When P in place of one Si atom 5.4 Å below the Sc-terminated ScSi(010) surface (axes c < a < b) is calculated with RPBE on rescaled rev-vdW-DF2 geometries (remark: the same calculation in rev-vdW-DF2 missed its lab check on pure metals; run without spin, though it may be magnetic), the E_subst for P replacing Si, with μ(P) = E(PH3, gas) − (3/2)E(H2, gas) and μ(Si) = E(solid Si) per atom is -0.39 eV.
When Nb in place of one Ir atom 0.3 Å below the Al/Ir-terminated IrAl(110) surface is calculated with RPBE on rescaled rev-vdW-DF2 geometries (remark: the same calculation in rev-vdW-DF2 missed its lab check on pure metals), the ΔE_sub (Nb from Nb(s), Ir to Ir(s)) is 1.26 eV and the E_seg (vs. equivalent site 4.4 Å deep, negative when this site is preferred) is -1.33 eV.
We ran rev-vdW-DF2 on Zn in place of one Zr atom 4.6 Å below the Si-terminated ZrSi2(021) surface (axes c < a < b, Zn relaxes off the site) (remark: this method missed its lab check on pure metals) and found that its ΔE_sub (Zn from Zn(s), Zr to Zr(s)) is 4.01 eV.
We ran BEEF-vdW on rescaled rev-vdW-DF2 geometries on Ir substituting for one Al atom at a depth of 4.0 Å in Al-terminated Al3Ta(110) (remark: the same calculation in rev-vdW-DF2 missed its lab check on pure metals) and found that its ΔE_sub (Ir from Ir(s), Al to Al(s)) is 0.56 eV.
When a ferromagnetic Ni(100) slab with one Nb-for-Ni substitution 1.7 Å below the surface is calculated with RPBE on rescaled rev-vdW-DF2 geometries (remark: the same calculation in rev-vdW-DF2 missed its lab check on pure metals), the substitution energy of Nb for Ni relative to solid Nb and ferromagnetic bulk Ni is -0.92 eV and the E_seg (vs. equivalent site 5.2 Å deep, negative when this site is preferred) is -0.22 eV.
We ran r²SCAN on La-for-Ru substitution in amorphous Ru70Ta30 (averaged over sites) (remark: not checked against measurements; a learned potential made the glass) and found that its energy of substitution with La and Ru chemical potentials taken from the bulk elements is 1.97 eV.
When I substituting for one Al atom in the top layer of Al/Ru-terminated RuAl(110) (off-site relaxation of I) is calculated with r²SCAN+rVV10 on rescaled rev-vdW-DF2 geometries (remark: the same calculation in rev-vdW-DF2 missed its lab check on pure metals; the slab may have a lower magnetic state), the substitutional formation energy E_f (μ_I from gaseous HI minus 1/2 H2, μ_Al from bulk solid Al) is 0.29 eV and the E_seg (vs. equivalent site 4.2 Å deep, negative when this site is preferred) is -2.99 eV.
When Ga substituted for one N atom 4.3 Å below the TiN(100) surface is calculated with RPBE on rescaled rev-vdW-DF2 geometries (remark: the same calculation in rev-vdW-DF2 missed its lab check on pure metals), the substitution energy of Ga for N, Ga from gaseous GaH3 minus 3/2 H2, N returned to gaseous NH3 minus 3/2 H2 is 4.86 eV.